Computed values

## single Ge adatom on the Al(110) surface
r²SCAN+rVV10 results
distance to the nearest Al atom (at the easiest hop's saddle): 2.48 Å
height above the clean surface's outermost atom (at the easiest hop's saddle): 1.28 Å
Bader charge (at the easiest hop's saddle): -1.30 e
magnitude of its Hirshfeld spin moment (at the easiest hop's saddle): 0.00 μB